crystal	space group	method	result	measured
CuMg14ZnO16	No. 123	r2SCAN	elastic constant (C11) 294 GPa; elastic constant (C12) 101 GPa; elastic constant (C13) 110 GPa; elastic constant (C33) 292 GPa; elastic constant (C44) 145 GPa; elastic constant (C66) 144 GPa	-
C12H15CuN3O5	P-1	HSE06	calculated least direct gap 4.05 eV	-
MgCoTeO6	No. 163	r2SCAN + spin-orbit coupling	orbital moments (spins along [0.15 0 1], Co) 0.010 μB; orbital moments (spins along [1 0 −0.04], Co) 0.050 μB	-
double perovskite La2MgSnO6	-	r2SCAN shifted to the HSE06 gap	onset of direct absorption at 1 per μm 6.04 eV; calculated onset above band gap 0.26 eV; onset of direct absorption at 10 per μm 6.34 eV; direct absorption at 589 nm 0.00 per μm; efficiency of an ideal solar cell 0.5 μm thick by direct absorption 0.0 %	-
Cd3AsCl3	No. 62	r2SCAN+rVV10	shear modulus 10.7 GPa; Young's modulus 29.2 GPa; Poisson ratio 0.37; density 4.61 g/cm³; hydrostatic bulk modulus 36.5 GPa; universal anisotropy index 0.30	-
PbMn2O6	No. 162	r2SCAN+U	electron density of states mass 1.3 m_e; effective density of conduction states at 300 K 3.9e+19 per cm³; distance to the next conduction band of its spin 0.24 eV; hole mass 4.9 m_e; hole density of states mass 6.7 m_e; effective density of valence states at 300 K 4.4e+20 per cm³	-
trippkeite (copper(II) metaarsenite)	-	r2SCAN	electron mass (in the ab plane) 24 m_e; electron mass (along c) 2.7 m_e	-
Cs2NaLuAs2	No. 72	r2SCAN+rVV10 shifted to the HSE06 gap	refractive index at 589 nm (along a) 2.64; refractive index at 589 nm (along b) 2.72; refractive index at 589 nm (along c) 2.94	-
LiNbO3-type manganese metastannate	-	r2SCAN+U	bulk modulus 180 GPa	MnSnO3 (perovskite, Pnma): bulk modulus = 196 GPa (powder, isothermal, high-pressure phase, extrapolated to zero pressure, K' assumed 4, diamond anvil cell XRD)
K2NbF6	No. 136	r2SCAN shifted to the HSE06 gap	refractive index at 589 nm (across c) 1.42; refractive index at 589 nm (along c) 1.43	-
Cs2HgSb4S8	No. 2	r2SCAN+rVV10	electrons per atom (filled shells, Sb 5p) 2.5; electrons per atom (filled shells, S 3p) 4.7; band centre from the valence band top (filled shells, S 3p) -2.10 eV	-
Ta2V3Si	No. 166	r2SCAN	volume 14.6 Å³/atom	-
Pd14AgGe	Amm2	r2SCAN	mean Bader charge (Pd) -0.04 e; mean Bader charge (Ag) 0.14 e; mean Bader charge (Ge) 0.47 e	-
Tl3Tb2HoSe6	No. 12	r2SCAN+rVV10 shifted to the HSE06 gap	refractive index at long wavelengths 2.74; electronic permittivity 7.50; refractive index at 589 nm 2.99; birefringence at long wavelengths 0.092; birefringence at 589 nm 0.118; onset of direct absorption at 1 per μm 2.85 eV	-
Tm2OS2	No. 14	r2SCAN	field gradient Vzz (O) -1.08 ×10²¹ V/m²; field gradient's asymmetry (O) 0.42; quadrupole coupling size (O) 0.670 MHz; highest NQR line (O) 0.195 MHz	-
Nb2MnRu	Fm-3m	r2SCAN	interband ε2 (0.5 eV) 92; interband ε2 (0.75 eV) 68; interband ε2 (1 eV) 44; interband ε2 (1.25 eV) 45; interband ε2 (1.5 eV) 50; interband ε2 (2 eV) 39	-
C10H16ClN	No. 4	r2SCAN+rVV10 shifted to the HSE06 gap	refractive index at long wavelengths 1.64; electronic permittivity 2.68; refractive index at 589 nm 1.67; birefringence at long wavelengths 0.092; birefringence at 589 nm 0.103; Abbe number 33	-
GdSI	No. 59	r2SCAN+rVV10	electrons per atom (filled shells, Gd 5d) 1.8; electrons per atom (filled shells, Gd 4f) 7.1; band centre from the valence band top (filled shells, Gd 4f) -4.11 eV; electrons per atom (filled shells, S 3p) 4.7; band centre from the valence band top (filled shells, S 3p) -1.81 eV; electrons per atom (filled shells, I 5p) 5.3	-
KPuCl6	C2/m	r2SCAN+rVV10	distance to the next valence band of its spin 0.06 eV	-
Y2MgVO6	No. 148	r2SCAN+U	mean electron mass 5.60 m_e	-
YScRhIr	No. 216	r2SCAN	nearest neighbours (Sc–Rh) 2.87 Å; nearest neighbours (Y–Ir) 2.87 Å; nearest neighbours (Y–Rh) 2.87 Å	-
CaIr2Zn9	No. 141	r2SCAN	energy of formation -0.29 eV/atom	-
Sr3RhCu	No. 11	r2SCAN	energy of formation -0.12 eV/atom	-
Li2SnCl6	P-31m	r2SCAN+rVV10	mean electron mass 0.89 m_e	-
Ca2Mg3Au2Ga	No. 8	r2SCAN	electrons per atom (filled shells, Au 5d) 9.8; band centre from the Fermi level (filled shells, Au 5d) -5.18 eV; electrons per atom (filled shells, Ga 4s) 1.6; band centre from the Fermi level (filled shells, Ga 4s) -6.04 eV; electrons per atom (filled shells, Ga 4p) 3.2; band centre from the Fermi level (filled shells, Ga 4p) -2.29 eV	-
YCu4Ag	No. 216	r2SCAN	absorption of a small sphere in water (400 to 700 nm) 21 μm²/μm³; absorption of a small sphere in water (700 to 1350 nm) 7.4 μm²/μm³	-
Ni7GeSb2	No. 139	r2SCAN	states at the Fermi level 0.29 per eV per atom	-
CAS2	No. 2	r2SCAN	bulk over shear modulus 2.25; longitudinal sound speed 7.38 km/s; transverse sound speed 3.90 km/s; mean sound speed 4.36 km/s; Debye temperature 551 K; minimum lattice thermal conductivity 1.5 W/(m K)	CaAl2Si2O8 (Ca-feldspar, P-1): longitudinal speed of sound = 7.05 km/s; CaAl2Si2O8 (plagioclase, P-1): transverse speed of sound = 3.85 km/s (polycrystal)
La2Ni16Ga	No. 160	r2SCAN	states at the Fermi level 1.03 per eV per atom	-
Ga2GeBr8	C2/m	r2SCAN+rVV10	quadrupole coupling size (Ge) 7.60 MHz; highest NQR line (Ge) 1.17 MHz	-
ZrTaIr2	No. 51	r2SCAN	states at the Fermi level per eV per atom of its element (Zr 4d) 0.64; states at the Fermi level per eV per atom of its element (Ta 5d) 0.78; states at the Fermi level per eV per atom of its element (Ir 5d) 0.35	-
Li4Al3Si3O12Cl	No. 218	r2SCAN	mean Bader basin volume (Li) 3.5 Å³; mean Bader basin volume (Al) 3.5 Å³; mean Bader basin volume (Si) 2.8 Å³; mean Bader basin volume (O) 18.4 Å³; mean Bader basin volume (Cl) 44.4 Å³	-